DFT results

With r2SCAN+SOC, we obtain for Au1 Pd2 Pt1 (P4/mmm) (+1% (001) biaxial strain) (remark: doubtful) an E(ε) − E(0) of 1.223 meV per atom. Calculations on S2 Sb1 (C2/m) (+3% (001) biaxial strain) with SevenNet-l3i5+D3(BJ) (machine-learned potential) yield an E(ε) − E(0) of 8.229 meV per atom and a ⟨σ∥⟩ (tension positive) of 1.990 GPa. Calculations on Ta2CrFeRu2 (C2/m) (+3% uniaxial strain along [100]) with MACE-MPA-0 (machine-learned potential) yield an E(ε) − E(0) of 8.220 meV per atom and a uniaxial stress (tension positive) of 5.928 GPa. With rigid-ion Morse (force field), we obtain for orthorhombic CaZrO3 (Pnma) (uniaxial strain ε = -0.8% along [010]) an E(ε) − E(0) of 0.835 meV per atom and a uniaxial stress (tension positive) of -2.607 GPa. With GGA-PBEsol, we obtain for Al1 In1 O6 W1 (P-31c) (+2.4% (11-20) biaxial strain) an E(ε) − E(0) of 10.56 meV per atom and a ⟨σ∥⟩ (tension positive) of 6.505 GPa. Calculations on Ni3P-type Ta3Ge (+1.5% (001) biaxial strain) with PET-OMAD-S (machine-learned potential) yield an E(ε) − E(0) of 7.594 meV per atom and a ⟨σ∥⟩ (tension positive) of 4.758 GPa. Calculations on Al8 Cu3 Ru1 (C222) (+3.6% (010) biaxial strain) with GGA-PBEsol (remark: doubtful) yield an E(ε) − E(0) of 16.16 meV per atom. Calculations on Ag8 In3 (C2/m) ([100], [010] shear strain component = +3.6%) with MACE-MPA-0 (machine-learned potential) yield an E(ε) − E(0) of 2.297 meV per atom and a σ_shear of 1.071 GPa. Calculations on Hg5 Se5 Te1 Zn1 (P3) (+1% (0001) biaxial strain) with PET-MAD-S 1.6 (machine-learned potential) yield an E(ε) − E(0) of 1.487 meV per atom and a ⟨σ∥⟩ (tension positive) of 0.806 GPa. With EAM (force field), we obtain for cubic TiAl3 (uniaxial strain ε = -2% along [110]) an E(ε) − E(0) of 3.641 meV per atom and a uniaxial stress (tension positive) of -3.647 GPa. With MACE-MPA-0 (machine-learned potential), we obtain for Ni1 O1 Zr3 (Cmcm) (under biaxial strain of +2.25% in the (010) plane, other dimensions fixed) an E(ε) − E(0) of 14.71 meV per atom and a ⟨σ∥⟩ (tension positive) of 5.907 GPa. With GGA-PBEsol, we obtain for Ag4 Sn1 (C2/m) (+3.6% (100) biaxial strain) (remark: doubtful) an E(ε) − E(0) of 10.08 meV per atom. Calculations on AuAl8 (I4/mmm) (-1.5% biaxial strain in the (100) plane) with MACE-MPA-0 (machine-learned potential) yield an E(ε) − E(0) of 2.037 meV per atom and a ⟨σ∥⟩ (tension positive) of -1.286 GPa. With GGA-PBEsol, we obtain for a freestanding sheet of Ge1 Sb2 Te4 (uniaxially strained by +2% along a shortest lattice vector) an E(ε) − E(0) of 2.088 meV per atom and a 2D uniaxial stress σ (positive in tension) of 1.677 N/m. With MACE-MPA-0 (machine-learned potential), we obtain for Mg5Zr3 (I4/mmm) (-1.5% biaxial strain in the (001) plane) an E(ε) − E(0) of 2.981 meV per atom and a ⟨σ∥⟩ (tension positive) of -1.479 GPa. Calculations on Ir8 Ni1 (I4/mmm) (under uniaxial strain of +1.5% in the [100] direction, other dimensions fixed) with PET-OMat-S (machine-learned potential) yield an E(ε) − E(0) of 5.382 meV per atom and a uniaxial stress (tension positive) of 7.850 GPa.